formula	symmetry	case	method	remark	result
Si0.5Ge0.5(100)-(2×1) with the dangling bond of every dimer atom saturated by one Cl	-	N atom (in N2, which has no bond to the surface; bonded to N; one of 2 alike) of reacted N2O (split into N2 (with no bond to the surface) and O (on Si)), surface concentration Γ = 0.82 nm⁻²	PBEsol ΔSCF on r²SCAN+rVV10 geometries	not checked against measurements; one random arrangement of the alloy; other products may be lower; less sure, as electrons probably drifted into a level that the hole pulls down; a charge-transfer final state, so the main line may lie higher	N 1s BE shift (reference: N attached to N in N2O vapor) -1.67 eV
wurtzite GaN	P63mc	Li on Ga's site next to interstitial H, charge -1, atom: N with 1 H at 1.01 Å and 3 Ga at 1.95 Å, 1.0 Å from the defect	HSE06 ΔSCF on r²SCAN geometries	such values missed their lab check	N 1s core-level binding energy shift from the defect-free crystal 0.49 eV
β-Si3N4(0001) surface with 6.0 OH and 6.0 NH groups per nm²	-	N atom (in C11H24N3Zr; bonded to 2 C and Zr; N-C 1.45 Å, N-Zr 2.11 Å) of reacted ZrCp(NMe2)3 (turned into C11H24N3Zr (with H from the slab, on O)), surface concentration Γ = 0.67 nm⁻²	HSE06 ΔSCF on r²SCAN+rVV10 geometries	not checked against measurements; the surface is metastable, as it has a lower form; other products may be lower	shift in N 1s binding energy from N bonded to 2 C and Zr in gas-phase ZrCp(NMe2)3 (mean over 3 atoms) -0.20 eV
SiO2 on Si3N4	-	N atom (bonded to 1 H at 1.03 Å and 3 Si at 1.81 to 2.06 Å; 4.8 Å from the defect's centre; 3.2 Å into the amorphous Si3N4 from the other interface) at an N vacancy (charge +1; 5.8 Å into the amorphous Si3N4 from the interface) in a stack	r²SCAN ΔSCF on HSE06 geometries	atoms' shifts narrowly missed their lab check; one small model of the interface; atoms move off their sites; a lower structure may be missing	N 1s core-level shift relative to the same atom in the defect-free structure 2.09 eV
Si3N4 on the polar faces of Al0.25Ga0.75N	-	N atom (bonded to 1 H at 1.03 Å, 2 Si at 1.84 to 2.10 Å and 1 Ga at 2.03 Å; 3.4 Å from the defect's centre; 1.3 Å into the amorphous Si3N4 from the interface at the metal face (0001) of Al0.25Ga0.75N) at a Ga dangling bond (backed by three N) (charge -1; 0.5 Å into the Al0.25Ga0.75N from the interface at the metal face (0001) of Al0.25Ga0.75N) in a stack	HSE06 ΔSCF	atoms' shifts narrowly missed their lab check; one small model of the interface; the defect has rebonded away from its first site; includes this model's interface dipole	N 1s XPS peak shift towards higher binding energy from the mean peak position inside defect-free Al0.25Ga0.75N 0.53 eV
uncovered (111) face of iridium	-	N atom (bonded to 2 C and Zr, and to Ir of the surface; one of 3 alike) of intact adsorbed ZrCp(NMe2)3, surface concentration Γ = 0.98 nm⁻²	RPBE ΔSCF on r²SCAN+rVV10 geometries	not checked against measurements; at best metastable, as a reacted form is lower	core-level N 1s binding-energy shift (relative to N bonded to 2 C and Zr in gaseous ZrCp(NMe2)3, a mean over 3 such atoms, after adding the adsorbate-free surface's work function) 1.45 eV
α-cristobalite SiO2(101) with 4.9 single silanols per nm²	-	N atom (in C9H24N3O3Zr; bonded to 2 C and Zr; one of 3 alike) of the adsorbed product of the step O-Zr(NEtMe)3* + O3 → O-Zr(NEtMe)2(NMeCHMe-OOOH)* (earlier: Zr(NEtMe)4 binds at O-H and loses NEtMe as HNEtMe), coverage 0.61 per nm²	r²SCAN ΔSCF on r²SCAN+rVV10 geometries	not checked against measurements; the product may have lower forms	N 1s core-electron binding energy shift ΔCEBE relative to N with 2 C and Zr as bonded neighbours in Zr(NEtMe)4 vapour 0.16 eV; initial-state part of the N 1s shift (relative to N bonded to 2 C and Zr in gaseous Zr(NEtMe)4) 0.68 eV; final-state (screening) part of the N 1s shift (relative to N bonded to 2 C and Zr in gaseous Zr(NEtMe)4) -0.52 eV
uncovered (111) face of platinum	-	N atom (in C6H18N3Ti; bonded to 2 C and Ti) of the adsorbed product of the step Ti(NMe2)4 → Ti(NMe2)3* + NMe2*, surface concentration Γ = 0.94 nm⁻²	PBEsol ΔSCF on r²SCAN+rVV10 geometries	not checked against measurements; the program warned about the relaxation's electronic state; the product may have lower forms	N 1s binding energy shift with respect to N bound to 2 C and one Ti in gas-phase TDMAT (work function of the adsorbate-free surface added) 0.72 eV
hydroxylated wurtzite ZnO(0001) (5.6 bridging OH/nm²)	-	N atom (in H8NSi3; bonded to 3 Si, and to Zn of the surface) of reacted trisilylamine (split into H8NSi3 (on O and Zn) and H (on Zn)), surface concentration Γ = 0.92 nm⁻²	PBEsol ΔSCF on r²SCAN+rVV10 geometries	not checked against measurements; the slab has an unscreened polarization field; other products may be lower	N 1s binding energy shift relative to N bonded to 3 Si in gas-phase SiH3(NSi2H6) -2.66 eV
m-ZrO2(010) with TiN(001) top and bottom electrodes and 5.5 additional O atoms per nm²	-	N atom (bonded to 6 Ti at 2.10 to 2.20 Å; 2.9 Å from the defect's centre; 4.3 Å into the electrode from the electrode's other outer plane) at O on N's site (4.3 Å into the electrode from the electrode's outer plane) in a stack	PBEsol ΔSCF on r²SCAN geometries	atoms' shifts narrowly missed their lab check; one small model of the interface	N 1s core-level shift relative to the same atom in the defect-free structure -0.04 eV; N 1s ΔBE, initial-state part (with defect minus without, same atom) -0.05 eV; final-state relaxation contribution to the N 1s BE shift vs. the same atom with no defect 0.01 eV
bare alpha-Al2O3 (0001)	-	N atom (bonded to H, C and Si, and to Al of the surface; one of 2 alike) of intact adsorbed SiH2(NHtBu)2, surface concentration Γ = 0.73 nm⁻²	HSE06 ΔSCF on r²SCAN+rVV10 geometries	not checked against measurements; partly dissociated, with a bond stretched by over 18%; a bond of the surface opens	core-level N 1s binding-energy shift (relative to N bonded to H, C and Si in gaseous SiH2(NHtBu)2) -0.08 eV
hydroxylated bixbyite In2O3(111) substrate with 3.4 × 10¹⁴ bridging OH groups/cm²	-	N atom (in NH2; bonded to 2 H, and to 2 In of the surface) of the adsorbed product of the step OH* + NH3 → NH2* + H2O, surface concentration Γ = 0.56 nm⁻²	r²SCAN ΔSCF on r²SCAN+rVV10 geometries	not checked against measurements; the product may have lower forms	N 1s binding energy shift relative to N bonded to 3 H in gas-phase NH3 -3.20 eV; N 1s XPS shift due to initial-state effects, relative to N with 3 bonded H neighbors in NH3 vapor -0.09 eV; screening contribution to the N 1s binding energy shift with respect to N bound to 3 H atoms in gaseous NH3 -3.11 eV
uncovered (0001) face of cobalt	-	N atom (in C5H16NSi2; bonded to H and 2 Si, and to Co of the surface) of reacted SiMe3(NHSiMe3) (split into C5H16NSi2 (on Co) and CH3 (on Co)), surface concentration Γ = 0.68 nm⁻²	RPBE ΔSCF on r²SCAN+rVV10 geometries	not checked against measurements; other products may be lower	core-level N 1s binding-energy shift (relative to N bonded to H and 2 Si in gaseous SiMe3(NHSiMe3), after adding the adsorbate-free surface's work function) -0.39 eV
hydroxylated anatase TiO2(001) surface (4.7 terminal OH/nm²)	-	N atom (bonded to 2 C and Hf; one of 2 alike) of intact adsorbed HfCp(NMe2)3, surface concentration Γ = 0.78 nm⁻²	r²SCAN ΔSCF on r²SCAN+rVV10 geometries	not checked against measurements; the real surface's full reconstruction is left out; at best metastable, as a reacted form is lower	N 1s binding-energy shift relative to gas-phase HfCp(NMe2)3 (N bonded to 2 C and Hf), averaged over 3 atoms of this kind 0.07 eV; initial-state term of the N 1s BE shift, ref. N bonded to 2 C and Hf in gaseous HfCp(NMe2)3 (average of 3 such atoms) 1.13 eV; final-state (screening) part of the N 1s shift relative to N bonded to 2 C and Hf in gaseous HfCp(NMe2)3, a mean over 3 such atoms -1.06 eV
bare silicon (111) in the adatom and rest-atom (2×2) reconstruction	-	N atom (bonded to 2 H and C) of intact adsorbed aniline, surface concentration Γ = 0.65 nm⁻²	HSE06 ΔSCF on r²SCAN+rVV10 geometries	not checked against measurements; the real surface's full reconstruction is left out	N 1s binding energy shift relative to N bonded to 2 H and C in gas-phase aniline -1.14 eV
uncovered (110) face of molybdenum	-	N atom (bonded to H and 2 C, and to Mo of the surface) of intact adsorbed HNEtMe, surface concentration Γ = 0.89 nm⁻²	PBEsol ΔSCF on r²SCAN+rVV10 geometries	not checked against measurements	core-level N 1s binding-energy shift (relative to N bonded to H and 2 C in gaseous HNEtMe, after adding the adsorbate-free surface's work function) -0.06 eV